SCAN gives tetragonal Ag2Cs3I in P4/mmm, #123 (remark: doubtful: it includes the strain energy of another functional's geometry) an E_form of -0.57 eV atom⁻¹. r²SCAN gives rhombohedral AlInSc2N4 in R3m, #160 (biaxially strained by +2.25% in the (0001) plane, cell otherwise fixed) a ⟨d_NN⟩ of 2.230 Å, a shortest bond length from N to its first coordination sphere of 2.156 Å and a first-shell N bond distance (max.) of 2.349 Å. r²SCAN predicts that cubic AlPtSi in F-43m, #216 has a mean atomic volume of 16.2 A^3/atom. GGA-PBEsol predicts that rhombohedral Na3TeO3F3 in R3, #146 has a mean atomic volume of 13.6 A^3/atom. mBEEF gives monoclinic ScCrCu2O4 in C2/m, #12 (remark: doubtful: it includes the strain energy of another functional's geometry) an E_form of -2.14 eV atom⁻¹. PBEsol+SOC predicts that cubic Cu3Ti in Pm-3m, #221 has an electronic density of states near the Fermi level (within about 0.2 eV) of 1.451 states/eV per atom, a largest atomic spin magnetic moment of 0.568 Bohr magnetons and a largest single-atom μ_orb (magnitude) of 0.004 Bohr magnetons. HSE predicts that MgLa2HfO6 in R-3 has a calculated bandgap of 6.38 eV. PET-OMAD-S (machine-learned potential) predicts that chalcopyrite SnBeAs2 has an average κ_L at 300 K of 21.09 W m⁻¹ K⁻¹, a κ_lat ⊥ c at 300 K of 22.11 W m⁻¹ K⁻¹, a κ_L,c(300 K) of 19.03 W m⁻¹ K⁻¹ and a direction-averaged lattice contribution to the thermal conductivity at 300 K with every element isotopically pure of 22.00 W m⁻¹ K⁻¹.